Calculated properties

With r2SCAN+rVV10, we obtain for a ferroelectric o-phase (Pca21) HfO2 (001) layer between two grounded Ir (110) contacts (8 cation planes thick, fcc Ir strained to fit the film, abrupt single-domain model, polarization counted from cubic fluorite, polarized from bottom to top, with one O moved from the film's outermost layer into the electrode at the bottom interface, one per 79 Å², neutral cell, planes counted from the interface that the polarization points away from) (remark: not checked against measurements) a Fermi-level density of states of cation layer 7 of 0.0054 per eV per cation and a Fermi-level density of states of cation layer 8 of 0.10 per eV per cation.
Calculations on a Pca2_1 Hf0.5Zr0.5O2(001) ferroelectric capacitor with RuAl(110) top and bottom electrodes in short circuit (8 cation planes thick, ordered alloy, CsCl-type RuAl strained to fit the film, abrupt single-domain model, polarization counted from cubic fluorite, with 1/2 O removed and 1/2 F added for each outermost cation at its top interface, polarized toward the top interface, planes counted from the interface that the polarization points away from) with r2SCAN+rVV10 (remark: not checked against measurements) yield a Fermi-level density of states of cation layer 7 of 0.0046 per eV per cation and a Fermi-level density of states of cation layer 8 of 0.11 per eV per cation.
Calculations on (0001)-oriented wurtzite Zn0.67Mg0.33O between short-circuited iridium-terminated IrAl(001) electrodes (t = 8 cation planes, ordered alloy with the scarcer cation in zigzag chains, IrAl (CsCl structure) with in-plane lattice set to the film's, abrupt interfaces, single ferroelectric domain, plane index counted from the interface P is directed away from) with r2SCAN+rVV10 (remark: not checked against measurements; the electrode is strained by up to 6.2%) yield a Fermi-level density of states of cation layer 7 of 0.018 per eV per cation and a Fermi-level density of states of cation layer 8 of 0.079 per eV per cation.
With r2SCAN+rVV10, we obtain for tetragonal (P4mm) PbZr0.5Ti0.5O3(001) sandwiched between short-circuited Cr(001) electrodes (17 cation planes thick, ending in (Zr,Ti)O2, ordered alloy, bcc Cr strained to fit the film, abrupt single-domain model, planes counted from the interface that the polarization points away from) (remark: not checked against measurements) a Fermi-level density of states of cation layer 7 of 1.3e-05 per eV per cation, a Fermi-level density of states of cation layer 8 of 5.9e-07 per eV per cation, a Fermi-level density of states of cation layer 9 of 7.4e-06 per eV per cation, a Fermi-level density of states of cation layer 10 of 1e-05 per eV per cation, a Fermi-level density of states of cation layer 11 of 0.00020 per eV per cation and a Fermi-level density of states of cation layer 12 of 0.00023 per eV per cation.